Calculated properties

Sr2ZrHfO6 (Cm, monoclinic) | DFT (PBEsol) | minimum Zr–neighbor distance d_min 2.032 Å
monoclinic zirconium(IV) oxide | r2SCAN meta-GGA | minimum Zr–neighbor distance d_min 2.055 Å